r2SCAN on HSE06 geometries run on ordered Hf0.5Zr0.5O2 (#7), O(i)-W(Hf), polar orthorhombic phase, Hf and Zr in alternate (001) planes, charge +1, spin 1/2, about C1 symmetry, nucleus: W with 7 O at 1.91 to 2.10 Å, part of the defect, 1.95 Å from the atom with the most spin (remark: this charge is never the stable one) finished: Voronoi atomic spin population ρ = -0.027 electrons
r2SCAN on PBEsol geometries run on orthorhombic TiSi2 (#63), random distribution of interstitial oxygen, 3.0 per 100 lattice sites, begun on the site that a later DFT search found finished: approximate percentage of the projected density of states at E_F on Ti atoms = 83 %, approximate percentage of the projected density of states at E_F on Si atoms = 16 %, approximate percentage of the projected density of states at E_F on O atoms = 1 %
PBEsol at r2SCAN's lattice run on zincblende GaP (#216), H(i)-Si(Ga), charge 0, C3v symmetry, local vibrational mode: the highest of 4, mainly a stretch of Si-H finished: harmonic vibrational frequency (64-site supercell, single k-point) = 1718 1/cm
HSE run on YAG (Y3Al5O12) (#230), point defect Gd(Y) (remark: this charge state isn't settled) finished: d_NN(Gd–O) at q = +2 = 2.30 Å, Δr(Gd) from the lattice site, q = +2 = 0.24 Å, d_NN(Gd–O) at q = 0 = 2.34 Å, Δr(Gd) from the lattice site, q = 0 = 0.00 Å, d_NN(Gd–O) at q = -1 = 2.37 Å, Δr(Gd) from the lattice site, q = -1 = 0.01 Å
r2SCAN+rVV10 with HSE06 band edges run on wurtzite CdSe (#186), point defect Ba(Cd) (remark: a further charge may be stable) finished: sole stable charge state = 0.00 e
HSE run on substitutional Co on the Hf site in freestanding 1T-HfSe2 monolayer (remark: such sites, shapes and spins missed their lab check) finished: total spin magnetization for charge state -2 = 3 μ_B, minimum Co–Se distance for defect charge -2 = 2.68 Å, Q_B(Co) at q = -2 = 0.95 e
RPBE on r2SCAN+rVV10 geometries run on shorted MIM structure with nickel-terminated NiAl(001) plates and a (001)-oriented P4mm PbZr0.5Ti0.5O3 insulator, 16 cation planes thick, ending in (Zr,Ti)O2 below and PbO above, ordered alloy, CsCl-type NiAl strained to fit the film, abrupt single-domain model (remark: not checked against measurements; carriers spilled into the film in r2SCAN+rVV10, so barriers and fields reflect a pinned band edge, not the interface) finished: shift in the average of the top and bottom electron barriers on switching the polarization from down to up = 0.25 eV
GGA-PBEsol run on cubic Mo (#229), randomly distributed Pt_Mo substitutional defects, c = 12.0/100 per lattice site finished: typical spacing from one platinum atom to the closest other platinum atom = 3.08 Å, typical shortest Pt–Mo distance for each Pt atom = 2.69 Å, typical spacing from one molybdenum atom to the closest other molybdenum atom = 2.64 Å